We ran r2SCAN on a (112̄0)-oriented surface of trigonal C₂HfSb₂Sc₃ (space group P3m1) (5.1 Å slab) and found that its specific surface energy is 1.62 J m-2.
We ran PBEsol on the (001) surface of MgPd2As (space group Cmcm) (7.2 Å film) and found that its specific surface energy is 1.48 J m-2.
When a (112̄0)-oriented surface of hexagonal CaHgO₂ (space group P6₃/mmc) (8.9 Å slab) is calculated with HISS (remark: doubtful: it includes the strain energy of another functional's geometry), the specific surface energy is 0.62 J m-2.
We ran PBEsol on a (100)-oriented surface of tetragonal AuSnSrZn₂ (space group I4mm) (6.7 Å slab) and found that its specific surface energy is 0.89 J m-2.
When the (11-20) surface of ScAuIn (space group P-6m2) (7.0 Å film) is calculated with PBEsol, the specific surface energy is 1.32 J m-2.
We ran BLYP on a (010)-oriented surface of orthorhombic AuCs₂O₄Pd (space group Amm2) (10.4 Å slab) (remark: doubtful: it includes the strain energy of another functional's geometry) and found that its specific surface energy is 0.15 J m-2.
We ran HSE06 on a (110)-oriented surface of cubic Cr₂TaW (space group Fm3̄m) (6.4 Å slab) (remark: doubtful: it includes the strain energy of another functional's geometry) and found that its specific surface energy is 3.63 J m-2.
When a (100)-oriented surface of orthorhombic ordered Hf₀.₅Ti₀.₅NbO₄ (space group Imm2) (10.1 Å slab) is calculated with PBEsol (remark: doubtful: a label or description may not fit the structure that was computed), the specific surface energy is 0.82 J m-2.
We ran PBEsol on the (10-11) surface of BaZn2Bi2 (space group P-3m1) (7.2 Å film) and found that its specific surface energy is 0.26 J m-2.
We ran PET-MAD-S 1.6 (machine-learned potential) on a (110)-oriented surface of tetragonal CuTiZr₂ (space group P4/mmm) (4.3 Å slab) and found that its specific surface energy is 1.61 J m-2.
When a (101̄0)-oriented surface of hexagonal GeIrMg (space group P6̄2m) (11.4 Å slab) is calculated with PBEsol, the specific surface energy is 1.72 J m-2.
When a (001)-oriented surface of orthorhombic Cu₂InSn (space group Pmmn) (21.3 Å slab) is calculated with r2SCAN, the specific surface energy is 0.91 J m-2.